{"compound": "amorphous In-Ga-Zn oxide (In:Ga:Zn = 4:2:3)", "system": "Zn atom (neighbours O at 1.87, 1.96, 1.99 and 2.13 Å; nearest metal Zn at 3.12 Å), defect-free, quenched sample 6", "method": "LAK ΔSCF on r²SCAN geometries", "remark": "not checked against measurements; a learned potential made the glass", "Zn 2p core-level binding energy shift relative to the Zn average in the defect-free film [eV]": 0.25}
{"compound": "substrate-free 1L 2H-MoTe₂ with one In adatom", "method": "r²SCAN+rVV10 + spin-orbit coupling", "remark": "such values missed their lab check", "donor level (0/+) above Ev [eV]": 0.69, "donor level (0/+) below Ec [eV]": 0.34, "Fermi-level position of the +1/0 charge-state transition, with the vacuum level as zero [eV]": -4.25, "acceptor level (-/0) above Ev [eV]": 1.28, "acceptor level (-/0) below Ec [eV]": -0.24, "Fermi-level position of the 0/-1 charge-state transition, with the vacuum level as zero [eV]": -3.67}
{"compound": "TS2 structure on the Ga–N cleavage pathway of Ga(OH)₂(H₂O)-NH₂ (a molecular model of GaN) reacting with HCl in water", "system": "3 further explicit waters, etchant at 1 mol/L, its parts already together, a path on which the metal first binds the new group; at this point: Ga-N breaks", "method": "ωB97M-V/SMD//B3LYP-D4", "Wiberg index of the scissile Ga–N bond to the leaving group": 0.10, "net atomic charge of the gallium centre from intrinsic atomic orbitals [e]": 1.20, "charge of the departing N atom in the intrinsic atomic orbital basis [e]": -0.84}
{"compound": "Al₃Y", "space_group": "No. 194", "system": "Nᵢ center", "method": "LAK + defect scattering theory", "remark": "not checked against measurements", "direction-averaged residual resistivity per atomic percent in the dilute limit [μΩ cm per at.%]": 40.0}
{"compound": "amorphous In-Ga mixed oxide with a molar In-to-Ga ratio of 2:1", "system": "O atom (bonded to 2 In and 2 Ga at 2.00 to 2.19 Å), pristine structure from quench run 2", "method": "r2SCAN meta-GGA", "remark": "such values missed their lab check; a learned potential made the glass", "¹⁷O quadrupole coupling constant (C_Q) [MHz]": -2.52, "ηQ": 0.86}
{"compound": "cubic zinc telluride", "system": "Re(Zn) center", "method": "DD-RSH-CAM", "remark": "spin-orbit coupling matters here, and is left out; less sure for a partly filled d or f shell", "donor level (0/+) above Ev [eV]": 0.83, "donor level (0/+) below Ec [eV]": 1.97}
{"compound": "iridium (Ir)", "space_group": "No. 225", "system": "kink in a close-packed, triangular-microfaceted step of type B bounding the (111) terrace, from the unreconstructed (13 15 7) vicinal surface, kink spacing 9.5 Å, terrace width 7.8 Å", "method": "GGA-PBEsol", "remark": "the same calculation in r2SCAN+rVV10 missed its lab check; not converged with the slab's thickness or the k-mesh", "kink energy [meV]": 362, "average distance between independent, thermally generated kinks as estimated at 25 °C [nm]": 180000, "average distance between independent, thermally generated kinks as estimated at 200 °C [nm]": 970, "average distance between independent, thermally generated kinks as estimated at 400 °C [nm]": 70}
{"compound": "amorphous oxide with a metal composition of In:Ga:Zn = 1:1:2", "system": "O atom (neighbours Ga at 1.79 Å (which has 4 O), Zn at 1.86 Å (4 O), Zn at 1.95 Å (3 O); 2.41 Å from the defect) at an O vacancy holding two H (charge 0; as two H on metals; the missing O was bonded to 1 In, 1 Ga and 2 Zn; nearest metals In at 1.9 Å, Zn at 2.4 Å, Zn at 2.4 Å, Ga at 2.7 Å and Zn at 3.4 Å)", "method": "HSE06 ΔSCF on r²SCAN geometries", "remark": "not checked against measurements; a learned potential made the glass; includes a lasting rearrangement of the glass", "O 1s core-level binding energy shift relative to the O average in the defect-free film [eV]": 0.26}
{"compound": "wurtzite GaN", "space_group": "P63mc", "system": "Co on Ga's site, net spin 5 μB at charge +1 and 4 μB at charge 0", "method": "HSE06 hybrid DFT", "remark": "such values missed their lab check", "lattice relaxation energy in charge state +1, starting from the relaxed structure of charge state 0 [eV]": 0.39, "HR factor, q = +1, starting at the q = 0 geometry": 6.4, "effective mode energy in charge state +1, one-dimensional +1/0 configuration coordinate [meV]": 52, "lattice relaxation energy in charge state 0, starting from the relaxed structure of charge state +1 [eV]": 0.42, "HR factor, q = 0, starting at the q = +1 geometry": 6.7, "effective mode energy in charge state 0, one-dimensional +1/0 configuration coordinate [meV]": 54}
{"compound": "gaseous PH2F", "system": "name: fluorophosphine", "method": "ωB97X-D3(BJ)", "zero-point vibrational energy [eV]": 0.541}
{"compound": "amorphous InGaZnO4 of low density (4.75 g/cm³)", "system": "O atom (bonded to 1 Ga and 2 Zn; 2.66 Å from the defect) at an O vacancy holding two H (charge 0; as two H on metals; the missing O was bonded to 1 In and 3 Zn; nearest metals Zn at 1.9 Å, In at 2.0 Å, Zn at 2.1 Å, Zn at 2.9 Å and Zn at 3.1 Å)", "method": "HSE06 on r²SCAN geometries", "remark": "such values missed their lab check; a learned potential made the glass", "¹⁷O quadrupole coupling constant (C_Q) [MHz]": 5.36}
{"compound": "cubic diamond (carbon)", "system": "N(C)-Si(C) pair, charge -1, atom: C with 3 C at 1.52 to 1.53 Å and 1 Si at 1.81 Å, 1.8 Å from the defect", "method": "HSE06 ΔSCF on r²SCAN geometries", "remark": "such values missed their lab check", "ΔEB(C 1s) relative to the perfect crystal [eV]": -2.27}
{"compound": "Si(100)-(2×1) with each dimer carrying OH on one atom and H on the other, OH always on the same side of the row", "system": "reaction O-H* + O-AlCl2* → (O)2AlCl* + HCl (later ligand exchange; following O-H* + AlCl3 → O-AlCl2* + HCl; the grafted Al is bonded to one O and one OH of the surface), in-plane supercell area 1.18 nm²", "method": "ωB97M-V//r²SCAN+rVV10", "remark": "r2SCAN+rVV10 missed its lab check on barriers", "forward reaction barrier, Ea,fwd [eV]": 1.13, "Ea,rev (from adsorbed products) [eV]": 0.07, "energetic span δE, max(Ej − Ei) with state j after state i, desorption included [eV]": 1.58}
{"compound": "bare m-WO₃(001) surface", "system": "ordered monolayer of the thiol C4H10S (R-SH → RS* + H*, R = butyl, H* on a surface anion), areal density 1.84 nm⁻², 1-molecule supercell", "method": "rev-vdW-DF2", "remark": "not checked against measurements; protons moved, so the layer isn't quite the equation's product", "reaction energy per molecule relative to the uncoated surface and gas-phase molecules (negative = favorable) [eV]": -1.15, "grafting energy per unit area from the vapour onto the ungrafted surface (negative = favourable) [eV/nm²]": -2.1}
{"compound": "gas-phase reaction TeMe(NEt2) → TeMe + NEt2", "method": "a collision-limit estimate on PBE0-D3(BJ)", "remark": "not checked against measurements; spin-orbit coupling is treated only roughly", "upper-bound log10 k(p→∞) at 200 °C, with k in s⁻¹": 1.5, "upper-bound log10 k(p→∞) at 300 °C, with k in s⁻¹": 4.5, "upper-bound log10 k(p→∞) at 400 °C, with k in s⁻¹": 6.7}
{"compound": "gas-phase dissociative electron attachment e⁻ + ZrMeF3 → ZrMeF2⁻ + F", "method": "r²SCAN-D4//ωB97X-D3(BJ)", "remark": "not checked against measurements", "0 K thermochemical limit for the reaction [eV]": 6.20}